First-principles data

optB88-vdW on rev-vdW-DF2 geometries gives an ordered monolayer of the amine C4H11N (R-NH2 → RNH2*, R = butyl) on bare (111)-oriented copper surface (remark: not checked against measurements; a small difference, which magnifies errors) a reaction energy ΔE_r per molecule inserted into the monolayer (from 3.64 to 4.55 molecules/nm², negative if downhill) of -0.8 eV.